DFT results

Q: What does r2SCAN give for Li₂PtIn (F-43m)?
A: The real part of the dielectric function at 633 nm is -13 and the imaginary permittivity ε″ at 633 nm is 5.8.